First-principles data

B2GP-PLYP-D3(BJ)//ωB97X-D3(BJ) run on e + POCl → O + PCl+ + 2e (dissociative ionization, gas phase) (remark: not checked against measurements) finished: minimum energy thermochemically required for the reaction at 0 K = 15.58 eV
rev-vdW-DF2 run on Co(SiF₃)(CO)₄ in the solid state, molecular crystal, space group Cmce, 4 formula units per primitive cell (remark: this method missed its lab check on differences between like compounds; this functional's sublimation energies depend on the pseudopotentials) finished: static sublimation energy without vibrational contributions = 64.3 kJ mol⁻¹, latent heat of sublimation at 298 K = 59.6 kJ mol⁻¹, intermolecular cohesive energy (molecules fixed in their crystal conformation) = 66.5 kJ mol⁻¹, single-molecule energy change on optimisation in vacuo from the solid-state geometry = -2.1 kJ mol⁻¹
r²SCAN+rVV10 run on freestanding (0001)-oriented α-Al₂O₃ (corundum structure, R3̄c) film 8 cation layers thick, clean slab, indexed to a 4.8 × 4.8 × 13.0 Å bulk cell (remark: not checked against measurements) finished: average net cation charge from Bader analysis in cation layer 1 from the surface, mean of both surfaces = 2.48 e, average net cation charge from Bader analysis in cation layer 2 from the surface, mean of both surfaces = 2.52 e, average net cation charge from Bader analysis in cation layer 3 from the surface, mean of both surfaces = 2.52 e, average net cation charge from Bader analysis in cation layer 4 from the surface, mean of both surfaces = 2.52 e
r²SCAN-D4//ωB97X-D3(BJ) run on the gas-phase ion-pair formation e⁻ + Te(SH)2 → Te(SH)⁺ + SH⁻ + e⁻ (remark: not checked against measurements; a ground state's spin is unsure) finished: minimum energy thermochemically required for the reaction at 0 K = 8.40 eV
scalar-relativistic ωB97M-V run on phosphorus–tantalum neutral-atom pair in isolation, lowest electronic state found, relative to the separated-atom limit (remark: not checked against measurements; lacks spin-orbit coupling, which matters here) finished: interatomic potential energy U(r) at r = 1.5 Å = 10.46 eV, interatomic potential energy U(r) at r = 1.6 Å = 4.553 eV, interatomic potential energy U(r) at r = 1.8 Å = -1.706 eV, interatomic potential energy U(r) at r = 2 Å = -3.745 eV
rev-vdW-DF2//r²SCAN+rVV10 run on solid LaF₃ (P-3c1), etch reaction LaF3(s) + CH4(g) → LaF2(CH3)(g) + HF(g) (remark: only r2SCAN+rVV10 has a lab check's verdict) finished: overall reaction energy per atom removed = 6.75 eV
transition-state theory on optB88-vdW//r²SCAN+rVV10 run on O-terminated TiN(111) with 1 ML O on the sites of the next N layer and H on 1/3 of the O atoms, MoO2Br2 adsorbed, 0.93 nm² of surface per supercell (remark: not checked against measurements; crowded by its periodic images; the adsorbed molecule is an ion) finished: Arrhenius activation energy of molecular desorption at 250 °C = 1.14 eV, log10 of the first-order rate constant for molecular desorption in s⁻¹ at 150 °C = 4.0, log10 of the first-order rate constant for molecular desorption in s⁻¹ at 250 °C = 6.6, log10 of the first-order rate constant for molecular desorption in s⁻¹ at 350 °C = 8.3, log10 of the first-order rate constant for molecular desorption in s⁻¹ at 450 °C = 9.6
B3LYP-D4/C-PCM run on the second transition state in the aqueous cleavage of the Si-O bond of Si(OSiH3)2(CH3)-OSiH3 (a cluster model of a low-k organosilicate) by OH⁻ with N(CH3)4⁺, 3 further explicit waters, etchant at 1 mol/L, its parts already together, associative path; at this point: Si-O breaks finished: Si–O distance to the leaving group = 2.332 angstrom, magnitude of the imaginary wavenumber = 139 cm-1
scalar-relativistic r²SCAN run on lithium–calcium neutral-atom pair in isolation, lowest electronic state found, relative to the separated-atom limit (remark: not checked against measurements) finished: interatomic potential energy U(r) at r = 1.3 Å = 8.482 eV, interatomic potential energy U(r) at r = 1.4 Å = 6.202 eV, interatomic potential energy U(r) at r = 1.5 Å = 4.701 eV, interatomic potential energy U(r) at r = 1.6 Å = 3.692 eV, interatomic potential energy U(r) at r = 1.8 Å = 2.375 eV, interatomic potential energy U(r) at r = 2 Å = 1.468 eV
r²SCAN+rVV10 run on P42/nmc-phase Hf₀.₇₅Zr₀.₂₅O₂ whose cation sites are 3.12% Sr and whose O sites are 1.56% vacant, the vacancies compensating the dopant, fully relaxed, single Hf₂₃Zr₈SrO₆₃ SQS (remark: not checked against measurements; the tetragonal cell is distorted, and is tetragonal only on average) finished: shortest pseudocubic lattice parameter = 5.093 angstrom, second-longest pseudocubic lattice parameter = 5.101 angstrom, longest edge of the pseudocubic cell = 5.134 angstrom
RPBE//rev-vdW-DF2 run on cyclo[CH(SiH)CHCHCHCH]* → cyclo[CH(Si)CHCHCHCH]* + H* on Si-terminated IrSi(011) (b < a < c) (remark: not checked against measurements) finished: ΔE_rxn (species adsorbed separately) = -0.02 eV
rev-vdW-DF2 run on Mo(110) with adsorbed CH₂CHC finished: net adsorbate charge (Bader partitioning of the electron density) = -1.23 e, adsorbate-induced work function change, one adsorbate per 1.12 nm² = -0.25 eV, upper end of the adsorbate's harmonic vibrational spectrum = 3029 cm-1
RPBE//r²SCAN+rVV10 run on otherwise clean Si(001)-2×1, reaction H* + H* → H2(g) (recombinative desorption) at facing atoms of two dimer rows (Si-H and Si-H), 2.36 nm² cell (remark: not checked against measurements; a bare dimer is flat rather than buckled in some state; a state with two lone dangling bonds may have a lower, spin-polarized form) finished: reaction energy with products at infinite separation = 1.29 eV
HSE06 on r²SCAN geometries run on amorphous oxide with a metal composition of In:Ga:Zn = 1:2:1, O atom (bonded to 2 Ga and 1 Zn; 3.27 Å from the defect) at interstitial H (charge -1; as H on metal; nearest metals Zn at 1.6 Å, In at 2.2 Å, Ga at 2.2 Å, Ga at 3.3 Å and Zn at 3.6 Å) (remark: such values missed their lab check; a learned potential made the glass; usually not the lowest form at this charge; includes a lasting rearrangement of the glass) finished: nuclear quadrupole coupling constant C_Q of ¹⁷O = 4.11 MHz
r2SCAN meta-GGA run on Al3Sc (Pm-3m), free-standing 0.61 nm thick (100) film, 3 atomic layers, both faces Al-terminated, with 6 H atoms/nm² adsorbed in an ordered layer on the top face (remark: this method missed its lab check on elements' work functions) finished: (Φ_top + Φ_bottom)/2 = 4.21 eV
r²SCAN-D4//PBE0-D3(BJ) run on gas-phase reaction SrH2 → SrH + H (remark: not checked against measurements) finished: bond dissociation enthalpy (BDE) at 298 K = 231.9 kJ mol⁻¹
transition-state theory on r²SCAN+rVV10 (no better than guessing on published processes) run on bare Cu(111) versus methylated amorphous SiO2 (a model of SiOCH), with 2.8 Si-CH3 and 1.4 OH per nm², initial uptake of bis(ethylcyclopentadienyl)ruthenium after the inhibitor acetic acid (100 Pa; a layer with a one-molecule gap in each cell wherever it stays, which leaves SiOCH with none), precursor at 10 Pa (remark: this method missed its lab check on sticking probabilities; first steps on ideal surfaces, not a film's selectivity; one patch of a glass that a learned potential made; the limits are for a further step that takes 1 s or no time; the slab may have a lower form; this approach missed its lab check on selectivity; uptake on Cu(111) is rough; uptake on SiOCH may be too high) finished: log10 uptake-rate ratio, Cu(111) over SiOCH, at 150 °C (lower bound) = 3.7, orders of magnitude by which uptake on Cu(111) is faster than on SiOCH at 150 °C, upper limit = 7.7
B2GP-PLYP-D3(BJ)//ωB97X-D3(BJ) run on dissociative ionization of gaseous OCH₃ into CH₃ + O⁺ + 2 e⁻ by electron impact, parent molecule: methoxy radical (remark: not checked against measurements) finished: minimum energy thermochemically required for the reaction at 0 K = 17.38 eV
detailed balance with unit sticking on optB88-vdW//rev-vdW-DF2 run on CH4 adsorbed on Si-terminated C54-TiSi2(111) (remark: the same calculation in rev-vdW-DF2 missed its lab check on binding energies) finished: lg(k_des/s⁻¹) at T = 200 °C = 11.0, lg(k_des/s⁻¹) at T = 300 °C = 11.1, lg(k_des/s⁻¹) at T = 400 °C = 11.1
HSE06 on r²SCAN geometries run on amorphous In-Ga-Zn oxide (In:Ga:Zn = 4:2:3), 32 In atoms, defect-free, quenched sample 6 (remark: such values missed their lab check, which had only other elements; a learned potential made the glass) finished: average absolute nuclear quadrupole coupling constant C_Q of ¹¹⁵In across all sites = 192 MHz, magnitude of the ¹¹⁵In quadrupole coupling constant C_Q averaged over the 3 atoms with 4 O nearest neighbors = 158 MHz, magnitude of the ¹¹⁵In quadrupole coupling constant C_Q averaged over the 19 atoms with 5 O nearest neighbors = 207 MHz, magnitude of the ¹¹⁵In quadrupole coupling constant C_Q averaged over the 10 atoms with 6 O nearest neighbors = 173 MHz
DFT-LDA run on TiO₂ (anatase, 8 f.u.) with B on 1 of the Ti sites and 1 H in interstitial positions, most stable ordering identified (P1), optimized at zero stress, undistorted anatase axes labeled so that a ≤ b, single-domain state at 0 K and fixed strain (remark: the same calculation in r2SCAN+rVV10 missed its lab check; the cell is polar, so this may be a frozen ferroelectric's response) finished: dielectric constant along b between fields of ±1 MV/cm = 44.2, induced polarisation along the b axis at 1 MV/cm, in the stiffer sense = 3.78 μC/cm2, energy stored per unit volume in a 1 MV/cm field along the stiffer of the ±b directions = 1.87 J/cm³, electric-field-induced polarisation under 1 MV/cm in the more polarisable sense of the b axis = 3.87 μC/cm2, W_st (1 MV/cm, E ∥ b, softer sense) = 1.93 J/cm³
CCSD(T)//ωB97X-D3(BJ) run on dissociative electron capture by gaseous TaO₂H to give Ta(O)H⁻ and atomic oxygen (remark: not checked against measurements; spin-contaminated) finished: minimum energy thermochemically required for the reaction at 0 K = 5.82 eV
HSE06 on r²SCAN geometries run on amorphous InGaZnO4 (cooled at 3 K/ps), H atom (neighbours Zn at 1.81 Å (which has 4 O), Zn at 1.88 Å (4 O); nearest O at 2.45 and 2.47 Å) with the most spin in its sphere at interstitial H (charge 0; as H on metal; nearest metals Zn at 1.8 Å, Zn at 1.9 Å, In at 2.5 Å, Ga at 2.8 Å and Zn at 3.4 Å) (remark: a learned potential made the glass; the structure isn't a minimum in HSE06; this form is never the stable one in HSE06) finished: Fermi contact term of the ¹H hyperfine interaction = 938 MHz, ¹H A-tensor principal value (smallest by absolute value) = 936 MHz, principal ¹H hyperfine coupling constant of intermediate magnitude = 938 MHz, principal hyperfine parameter A_ii of ¹H (largest in magnitude) = 940 MHz
harmonic transition-state theory on RPBE//rev-vdW-DF2 run on reaction Al(C2H5)2(Cp)* → Al(C2H5)2* + (Cp)* on Al/Ni-terminated NiAl(110) (remark: no saddle was found on the path) finished: log10 of the reverse rate constant in s⁻¹ at 300 °C, per site at unit coverages = 7.4, log10 of the reactive sticking coefficient at 300 °C = -11.4